{"compound": "F-43m BAs(110) on P4/nmm PbClF(001)", "method": "r2SCAN+rVV10", "W_sep [J m-2]": 0.170, "minimum interfacial distance [angstrom]": 1.99, "interfacial dipole [eV]": 0.685}